First-principles data

Co1 Mn1 Sc2 in Fm-3m was studied in r2SCAN, where its largest atomic magnetic moment equals 3.87 Bohr magnetons, its saturation magnetization equals 0.67 T, its absolute DOS spin polarization at E_F equals 72 % and its energetic preference for ferromagnetism over the lowest-lying alternative ordering equals 63 meV per magnetic atom.
Cs2AuBr4 in Cmmm was studied in r2SCAN+rVV10, where its cell volume per atom equals 38 A^3/atom.
Within r2SCAN, Cs1 F4 Tl3 in Pmc2_1 is found to have a net magnetic moment μ of 0.0 μ_B/atom.
Within r2SCAN, Ag2 Ba1 O4 in I4_1/a is found to have a decomposition energy per O2 released of 1.03 eV per molecule and a mass of O2 liberated in step 1 per unit mass of starting material of 6.1 %.
SiBrF3 in Aem2 was studied in rev-vdW-DF2, where its net magnetic moment μ equals 0.0 μ_B/atom.
Within r2SCAN+rVV10, Cr1 Fe1 H2 O4 in Pm is found to have a calculated E_g^dir of 0.84 eV.
Within r2SCAN+U, LiV2O5 in Cm is found to have a largest atomic magnetic moment of 0.65 Bohr magnetons, a saturation magnetization of 0.12 T and an energetic preference for ferromagnetism over the lowest-lying alternative ordering of 457 meV per magnetic atom.
Fe2 Ir9 Mn5 in I4/mmm was studied in r2SCAN, where its cell volume per atom equals 14 A^3/atom.
trigonal Cr2S3 was studied in r2SCAN+rVV10, where its ΔH_f equals -1.1 eV/atom. As measured, Cr2S3 (phase not stated) has a formation enthalpy of -432.3 kJ/mol (298.15 K).
Within r2SCAN+rVV10, O3 W1 in I222 is found to have a theoretical density of 7.43 g cm⁻³, an energy above the lowest-energy combination of other phases of -65 meV atom⁻¹ and a cohesion energy of 6.57 eV/atom. In the lab, O3 W1 (P21/c) shows a cohesive energy of 2439.8 kJ/mol (standard enthalpy of atomisation at 298 K). In the lab, O3 W1 (monoclinic, P21/c) shows a density of 7.2 g/cm³.
Within r2SCAN+rVV10, Ac1 Sb1 Sc1 in I4/mmm is found to have a theoretical density of 7.09 g cm⁻³, an energy above the lowest-energy combination of other phases of 24 meV atom⁻¹, a cohesion energy of 4.59 eV/atom and a total density of states (TDOS) at E_F of 0.89 per eV per atom.
Within r2SCAN, B1 Br1 C2 Sr1 in P2_1 is found to have a ΔH_f of -1.0 eV/atom.
Within r2SCAN, Nb1 W9 in P4/mmm is found to have a cell volume per atom of 16 A^3/atom.
Within r2SCAN, TiFeCo4Sn2 in P4/mmm is found to have a theoretical density of 8.82 g cm⁻³, an energy above the lowest-energy combination of other phases of 42 meV atom⁻¹, a cohesion energy of 4.55 eV/atom and a total density of states (TDOS) at E_F of 0.14 per eV per atom.
Within r2SCAN, U2FeSi in I4/mcm (remark: the magnetic order is undecided) is found to have a net magnetic moment μ of 0.8 μ_B/atom.
Mo1 N3 Tc4 in P-6m2 was studied in PBEsol, where its cell volume per atom equals 11 A^3/atom.
Within PBEsol+U+V (U and V by linear response), wurtzite MnO (element: Mn) is found to have a PBEsol+U+V max. site moment of 4.04 Bohr magnetons.
Within PBE, B2 O2 S1 in R3 is found to have a ΔH_f of -1.7 eV/atom.
CaTiN2 in Pmmn was studied in HSE06, where its calculated E_g^dir equals 1.80 eV.
KAlSiS4 in P4/nbm was studied in r2SCAN, where its net magnetic moment μ equals 0.0 μ_B/atom.
Cr2OSe2 in I4/mmm was studied in r2SCAN+rVV10, where its calculated E_g^dir equals 0.49 eV.
Ag1 Cu1 N2 O4 in C2/m was studied in HSE06, where its calculated E_g equals 1.8 eV.
Within r2SCAN+rVV10, CsSbTeSe in Pm is found to have a ΔH_f of -0.7 eV/atom.
Within HSE06, Cd1 I4 S8 Sb6 in P-1 is found to have a calculated E_g^dir of 2.25 eV.